2×1-reconstructed Si(100) slab with both atoms of every dimer singly Cl-terminated, surface Si atom (bonded to 3 Si, and to C of the adsorbate; 1.9 Å below the adsorbate-free surface's top heavy atom) beside reacted HfCp2Me2 (split into C11H13ClHf (with Cl from the slab, with no bond to the surface) and CH3 (on Si)), coverage 0.85 × 10¹⁴ cm⁻² by PBEsol ΔSCF on r2SCAN+rVV10 geometries (remark: its lab check passed, but had no case like this; other products may be lower) => Si 2p3/2 BE (vs. E_vac of the adsorbate-free surface, one-point calibration to experiment) 105.12 eV, XPS chemical shift of Si 2p3/2 from the substrate component 0.11 eV